First-principles data

Calculations on NaInS2 (I-42d, tetragonal) with r²SCAN yield an energy of the cheapest swap of two unlike atoms of 2.02 eV. With r²SCAN, we obtain for Ti2Co12P7 (P-6, hexagonal) an energy of the cheapest swap of two unlike atoms of 1.31 eV. With GGA-PBEsol, we obtain for A15 Cr3Si (elements: metals) an energy of the cheapest swap of two unlike atoms of 2.59 eV. Calculations on LiInGe2O6 (Pbca) (elements: metals) with r²SCAN yield an energy of the cheapest swap of two unlike atoms of 1.21 eV.